We ran r2SCAN ΔSCF on a Ga atom (neighbours O at 1.82, 1.86, 1.88 and 1.88 Å; nearest metal Ga at 2.98 Å) in amorphous In-Ga mixed oxide with a molar In-to-Ga ratio of 1:2 (melt-quench model no. 5, without defects) (remark: not checked against measurements; a learned potential made the glass) and found that its Ga 2p chemical shift in binding energy, referenced to the average of all Ga sites in the defect-free film is -0.07 eV.

We ran DD-r2SCAN on Au_Si-Cr_i in diamond cubic Si (total spin moment of 3 μB in the 0 charge state and 4 μB in the -1 charge state) (remark: such values missed their lab check) and found that its vertical photoionization energy for electron emission from charge state -1 is 0.23 eV, its vertical emission energy for radiative capture of a hole by the defect in charge state -1 is 0.92 eV and its vertical optical transition energy for hole ionization at q = 0 is 1.10 eV.

When Cl on C's site next to Ga on Si's site in 4H-SiC (P63mc) (4H polytype, charge -1, C1 but nearly Cs symmetry) is calculated with RPBE at r2SCAN's lattice, the shortest Cl–Si bond length at the defect is 2.188 angstrom.

When an O atom (bonded to 2 Ga and 1 Zn at 1.83 to 1.96 Å) in amorphous multicomponent oxide with In, Ga and Zn cations in a mole ratio of 2:1:2 (melt-quench model no. 7, without defects) is calculated with r²SCAN (remark: such values missed their lab check; a learned potential made the glass), the ¹⁷O quadrupole coupling C_Q (eQV_zz/h) is 4.87 MHz and the EFG asymmetry parameter η is 0.76.

When interstitial He in TiC (Fm-3m) (most stable site, He taken from He gas) is calculated with PBEsol on rescaled r2SCAN geometries (remark: not checked against measurements), the dissolution energy neglecting zero-point vibrations is 4.49 eV and the solution energy with zero-point vibrational energy (ZPVE) evaluated at the r2SCAN level is 4.56 eV.

We ran LAK on r2SCAN geometries on a Ga atom (neighbours O at 1.79, 1.84, 1.86 and 1.90 Å; nearest metal Ga at 3.00 Å; 4.54 Å from the defect) at an O vacancy holding one H (charge 0; as H on metal; the missing O was bonded to 2 Ga and 1 Zn; nearest metals Ga at 1.6 Å, Ga at 1.9 Å, Zn at 2.3 Å, Ga at 3.0 Å and Ga at 3.3 Å) in amorphous Ga-Zn mixed oxide with a molar Ga-to-Zn ratio of 5:1 (remark: a learned potential made the glass; this form is never the stable one in HSE06) and found that its local s spin magnetization inside the PAW sphere is 0.004 electrons, its p-orbital spin population in the atom's PAW sphere is 0.004 electrons and its d spin density integrated over the atom's PAW sphere is 0.000 electrons.

We ran DD-PBE0 on HSE06 geometries on Ca_Zr-V_O in monoclinic ZrO2 (charge +1, spin 1/2, on the O site with 3 Zr at a mean 2.09 Å, about C1 symmetry, nucleus: Zr with 7 O at 2.03 to 2.27 Å, 2.15 Å from the atom with the most spin) (remark: this charge is never the stable one) and found that its ⁹¹Zr quadrupole coupling constant CQ is -14.0 MHz and its spin density integrated over the atom's Voronoi cell is -0.012 electrons.

We ran DD-r2SCAN on S on N's site next to interstitial N in wurtzite GaN (P63mc) (in its lowest form at each charge) (remark: not checked against measurements) and found that its P_min (q = 0), lowest principal value of the elastic dipole tensor Pij (P > 0 for expansion) is 20.4 eV, its intermediate principal elastic dipole component, charge 0 (sign convention: positive = expansive) is 25.1 eV and its largest eigenvalue of the defect force-dipole tensor at charge 0 (positive when the defect expands the lattice) is 33.8 eV.

When a Rh_Ga center in InGaZnO4 (P2/m, no. 10) (Ga and Zn ordered in rows, charge 0, spin 1, about Cs symmetry, nucleus: Ga with 5 O at 1.87 to 2.19 Å, 3.35 Å from the atom with the most spin, mean of 2 alike) is calculated with PBEsol on HSE06 geometries, the e²qQ/h for ⁶⁹Ga is 9.71 MHz and the spin density integrated over the atom's Voronoi cell is 0.010 electrons.

We ran r2SCAN+rVV10 on the reaction P=O + H2 → P(H)-OH of one molecule with one P=O bond in borophosphosilicate glass with three B and two P to 14 Si (modelled as Si28B6P4O75) (at one 1.45 Å bond picked as typical, with the attacked P bonded to O at 1.45, O at 1.56, O at 1.56 and O at 1.58 Å, and the double bond's O to 1 P, with the molecule beside it, before it reacts) (remark: the glass is a bond-switching model) and found that its q_Bader(attacked P) is 3.78 e, its q_Bader(double-bond O) is -1.46 e, its Bader charge of the molecule-derived attacking H is -0.02 e and its q_Bader(transferred H) is 0.01 e.

We ran r2SCAN+rVV10 on the etch step (*Ge)2Ge(OH)2 + H2O(g) + NH3(g) → (*Ge)Ge(OH)3 + *GeH + NH3(g) (H2O breaking the Ge-Ge back bond, with NH3 as the proton's relay; once the site has reacted with 1 H2O) on Ge(100)-(2×1), with one H on each dimer atom (1.28 nm² cell) and found that its dipole moment change Δμz per cell (z pointing out of the surface, after minus before the step, any volatile product removed) is -0.02 e Å.

When Cd-substituted ZnO in the layered hexagonal phase, kept flat, with Cd at 25% cation-site occupancy (pinned to the wurtzite polymorph's (0001) surface mesh, biaxial in-plane strain of -3%, cation disorder from a single Zn36Cd12O48 SQS) is calculated with r2SCAN+rVV10 (remark: not checked against measurements), the lattice constant a is 3.220 angstrom and the lattice constant c is 5.647 angstrom.

When Si-substituted anatase TiO2 (I41/amd) ([Si] = 4.6×10²⁰ cm⁻³, 1.56% of Ti sites) (neutral dopants in a periodic supercell, undoped r2SCAN lattice parameters, without SOC) is calculated with r²SCAN (remark: the same calculation in HSE06 missed its lab check; other states lie between the host-like edges), the calculated Δ(EC − EV) on doping for the host-like band edges is 0.008 eV.

We ran r2SCAN+rVV10 on a 5-atom In cluster on bare β-Si3N4(0001) (lowest flat-lying form) (remark: the surface is metastable, as it has a lower form) and found that its minimum In-In interatomic distance in the cluster is 2.92 angstrom, its distance to the nearest surface N atom is 2.22 angstrom, its Q_Bader of the cluster is 2.80 e, its cluster-projected net spin moment, Hirshfeld scheme is 0.5 Bohr magnetons and its cluster–support adhesion energy, E_adh (gas-phase cluster fixed in the adsorbed geometry as reference, positive for binding) is 11.89 eV.

When Mn on Si's site in zinc-blende SiGe (F-43m) (an ordered alloy, charge -2, spin 5/2, about Td symmetry, nucleus: Mn with 4 Ge at 2.46 Å, part of the defect and with the most spin) is calculated with HSE06, the spin density integrated over the atom's Voronoi cell is 4.649 electrons, the integrated s spin density inside the atomic PAW sphere is 0.041 electrons, the p-orbital spin population in the atom's PAW sphere is 0.086 electrons and the d-projected spin magnetization within the atom's PAW sphere is 4.147 electrons.

We ran r2SCAN+rVV10 on the reaction Si-C + CH3OH → Si-OCH3 + H-C of one molecule with one Si-C bond in H-containing amorphous SiOCN (11 at.% H, simulated as Si40O40N18C10H14) (reacting bond 1.98 Å, picked for a low TS and a low product, attacked Si CN = 2 O + 1 N + 1 C, leaving C CN = 2 H + 2 Si, angles to the bond 97°/109°/140°) (remark: not checked against measurements; the glass is a bond-switching model) and found that its energy of the pre-reaction complex relative to the gas-phase molecule and the bare glass is 0.26 eV.